{"formula": "Mg1 Pb3 Se3 Te1", "sg": "R3m", "xc": "HSE06", "lowest ω_opt(Γ) (< 0 if imaginary) [1/cm]": 34.68}
{"formula": "Sr3Ti2ZrO9", "sg": "P-3m1", "xc": "HSE06", "volumetric mass density [g/cm^3]": 5.235, "avg. NN distance rNN [Å]": 2.116, "lattice constant a [Å]": 5.614, "c-axis length [Å]": 6.900, "avg. NN distance at the Zr site (6 neighbors) [Å]": 2.060}
{"formula": "Cd1 Hg2 S2 Se1", "sg": "Cmc2₁", "xc": "EV93", "me* [mₑ]": 0.06}
{"formula": "ordered In₀.₄Al₀.₆N", "sg": "R-3m", "case": "+1% [11-20] uniaxial strain", "xc": "PET-OMAD-S (machine-learned potential)", "average κL at 300 K [W/(m K)]": 8.954, "phonon thermal conductivity perpendicular to the c-axis at 300 K [W/(m K)]": 10.31, "lattice thermal conductivity κL along c at 300 K [W/(m K)]": 6.246, "average κL at 300 K (isotopically pure) [W/(m K)]": 8.962}
{"formula": "Mg2YFe2", "sg": "I4/mmm", "xc": "HSE06", "remark": "doubtful: the run may have ended in a false, metastable or unconverged electronic or spin state; without LO-TO splitting", "top zone-centre optical mode [1/cm]": 298}
{"formula": "Al1 Ga1 Ru1", "sg": "Cmcm", "case": "constrained to the MgRuGa lattice", "xc": "HSEsol", "remark": "doubtful: the average over energy may be far from the value at the Fermi level itself, and can even change the other way", "density of states within about 0.2 eV of the Fermi energy [states/eV per atom]": 0.112}
{"formula": "ordered Ga₀.₅Al₀.₅P", "sg": "P-4m2", "xc": "r²SCAN", "volume [Å³ per atom]": 20.4}
{"formula": "Te1 Zn1", "case": "at 2 GPa", "xc": "AFQMC", "bulk elastic modulus [GPa]": 61, "lab value": "Te1 Zn1 (F-43m) at ambient pressure: bulk modulus = 50 GPa"}
{"formula": "Al1 O4 W1", "sg": "Cmmm", "xc": "rev-vdW-DF2", "remark": "doubtful", "density of states within about 0.4 eV of the Fermi energy [states/eV per atom]": 0.184}
{"formula": "BeZn4SeTe4", "sg": "Imm2", "case": "-1.5% biaxial strain in the (001) plane", "xc": "r²SCAN", "longest Te bond length in the first coordination shell [Å]": 2.630, "lattice strain perpendicular to the (001) planes [%]": 1.555}
{"formula": "Au3 K1 Rb2 Sb2", "sg": "R-3m", "case": "at 2 GPa", "xc": "PBEsol", "computed band gap Eg [eV]": 0.88}
{"formula": "tetragonal MnN", "case": "+3% [110] uniaxial strain", "xc": "EV93", "net magnetic moment μ [μ_B/atom]": 0.00}
{"formula": "Bi1 Mg1 Zr1", "sg": "P4/nmm", "xc": "r²SCAN", "volume [Å³ per atom]": 24.4}
{"formula": "Cd2 O7 V2", "sg": "C2/m", "xc": "PBEsol", "computed band gap Eg [eV]": 2.39}
{"formula": "ScC₃O₆H₃", "sg": "R3m", "case": "constrained to the YC₃O₆H₃ lattice", "xc": "r²SCAN", "avg. NN distance rNN [Å]": 1.258, "avg. NN distance at the Sc site (9 neighbors) [Å]": 2.452}
{"formula": "Ti6MoWGe4", "sg": "C2/m", "xc": "PBEsol", "lowest ω_opt(Γ) (< 0 if imaginary) [1/cm]": 99.28}
{"formula": "Ag3 La1 Si1", "sg": "I4mm", "xc": "PBEsol", "orientation-averaged ρλ product [10⁻¹⁶ Ω m²]": 15.14, "bulk resistivity × MFP, basal plane [10⁻¹⁶ Ω m²]": 16.39, "ρ × λ parallel to the c axis [10⁻¹⁶ Ω m²]": 13.13, "Voigt-Reuss-Hill Poisson ratio ν_VRH": 0.395, "aggregate compressional wave velocity VP [km/s]": 3.895, "transverse acoustic velocity vT in polycrystalline form [km/s]": 1.622}
{"formula": "Al1 Cu1 Mg1", "sg": "Imma", "case": "at 20 GPa", "xc": "EAM (force field)", "lowest ω_opt(Γ) (< 0 if imaginary) [1/cm]": 91.49}
{"formula": "Co1 Zr5", "sg": "P4/mmm", "xc": "PET-OMat-S (machine-learned potential)", "remark": "without LO-TO splitting", "top zone-centre optical mode [1/cm]": 189}
{"formula": "Ba1 Ca1 O6 Ti2", "sg": "Amm2", "xc": "PET-OMAD-S (machine-learned potential)", "modulus of rigidity (Hill average) [GPa]": 55.54, "isotropic Young's modulus in the Voigt–Reuss–Hill (VRH) scheme [GPa]": 139.6, "Voigt-Reuss-Hill Poisson ratio ν_VRH": 0.257, "aggregate compressional wave velocity VP [km/s]": 5.871, "transverse acoustic velocity vT in polycrystalline form [km/s]": 3.357, "elastic Debye temperature θD [K]": 479.3}
{"formula": "Ga1 Pt2 Ti1", "sg": "P6₃/mmc", "xc": "PBEsol+DMFT", "maximum PM-phase persistent d-shell moment [μ_B]": 0.099, "largest equal-time local magnetic moment of any d shell [μ_B]": 1.577, "mass enhancement factor": 1.103}
{"formula": "Ag1 B2 Cu1 S2 Se2", "sg": "C2", "case": "biaxial ε∥ = +1.6%, (010) plane", "xc": "HISS", "computed band gap Eg [eV]": 3.03}
{"formula": "Au1 Ba2 Br1 O2", "sg": "R-3m", "xc": "vdW-DF2", "volume [Å³ per atom]": 29.0}
{"formula": "As1 Ga2 In1 P2", "sg": "I-4m2", "xc": "BEEF-vdW", "mh* (harmonic average over directions) [mₑ]": 0.101, "modulus of rigidity (Hill average) [GPa]": 39.04, "isotropic Young's modulus in the Voigt–Reuss–Hill (VRH) scheme [GPa]": 97.14, "elastic constant C11 [GPa]": 122.6, "elastic constant C12 [GPa]": 21.18}